Co2Ag2AlSb (P3m1) was studied in DFT (LDA) (remark: doubtful: it includes the strain energy of another functional's geometry), where its enthalpy of formation equals 0.17 eV/atom. Within DFT (PBEsol), BiSc2GaN4 (C2/m) is found to have an enthalpy of formation of -0.74 eV/atom.